{"formula": "SiI3CH3 adsorbed on Si-terminated t-MoSi2(112)", "xc": "rev-vdW-DF2", "zero-point energy change on adsorption [eV]": 0.01, "net Bader charge on the adsorbate [e]": 0.03, "work function change on adsorption (one adsorbate per 1.24 nm²) [eV]": -0.75, "highest harmonic wavenumber of the adsorbate [cm-1]": 3040}
{"formula": "amorphous SiO2 with 4.1 OH/nm²", "case": "reaction O-H* + GeCl4 → O-GeCl3* + HCl, A = 1.45 nm² per cell", "xc": "r2SCAN+rVV10", "remark": "not checked against measurements; one patch of a glass that a learned potential made; the slab has a lower form", "reaction energy (from the separated reactants to the adsorbed products) [eV]": -0.23, "reaction energy (from the separated reactants to the separated products) [eV]": 0.15, "desorption energy of the gaseous product [eV]": 0.38}
{"formula": "isolated neutral Ne–Ag diatomic system", "case": "lowest-energy state found, zero impact parameter, as a function of c.m. collision energy", "xc": "scalar-relativistic PBE0", "remark": "not checked against measurements", "distance of closest approach (at 1000 eV) [Å]": 0.4884, "distance of closest approach (at 3000 eV) [Å]": 0.3203}
{"formula": "α-Al2O3 (0001), clean surface", "case": "ligand transfer O* + SO2Cl2 → O-SO2Cl* + Cl*, which hands Cl to a top Al atom (originally bonded to 3 O), surface area of 1.37 nm² per cell", "xc": "r2SCAN+rVV10", "length of the new Cl-Al bond in the product [Å]": 2.11, "length of the new S-O bond in the product [Å]": 1.50}
{"formula": "Re on W's site in free-standing monolayer WSSe (Janus 2H)", "xc": "r2SCAN+rVV10 + SOC", "remark": "such values missed their lab check", "transition level above valence band (+1/0) [eV]": 0.92, "transition level below conduction band (+1/0) [eV]": 0.66, "transition level relative to the vacuum level (+1/0) [eV]": -4.51, "transition level above valence band (0/-1) [eV]": 1.71, "transition level below conduction band (0/-1) [eV]": -0.13, "transition level relative to the vacuum level (0/-1) [eV]": -3.72}
{"formula": "Ta (elemental tantalum)", "sg": "Im-3m", "case": "freestanding 1.15 nm thick membrane with (111) surface orientation, made, 12 ML thick", "xc": "PBEsol + non-self-consistent spin-orbit coupling on rescaled r2SCAN geometries", "remark": "functionals differ widely on its moments", "density of states at the Fermi level [states/(eV atom)]": 1.49}
{"formula": "Ge-H hydrolysis of GeH(GeH3)2-H by H2O (Ge cluster model, aqueous)", "case": "no further explicit waters, etchant at 1 mol/L, direct path with no adduct", "xc": "DLPNO-CCSD(T)/CBS//B3LYP-D4 plus ωB97M-V/SMD solvation", "remark": "this method missed its lab check", "Gibbs energy of the reactant complex relative to the separated reactants (25 °C) [kJ/mol]": 12.8, "Gibbs energy of the transition state relative to the separated reactants (Ge-O forms, Ge-H breaks and H transfer, 25 °C) [kJ/mol]": 229.9, "Gibbs energy of the product complex relative to the separated reactants (25 °C) [kJ/mol]": 22.3}
{"formula": "Al3V", "sg": "I4/mmm", "case": "Al on V's site paired with one V vacancy, D022 structure", "xc": "RPBE", "remark": "not checked against measurements; uses lower magnetic states in which it wasn't relaxed", "binding energy (positive if they attract) (V vacancy and Al on V's site) [eV]": 0.10}